Compound; Space group; Theory; (ρλ)_max (worst transport axis) [×10⁻¹⁶ Ω m²]
Pd3In2As; No. 63; r²SCAN; 16.2
Y2GeSe; No. 166; r2SCAN+rVV10; 76.9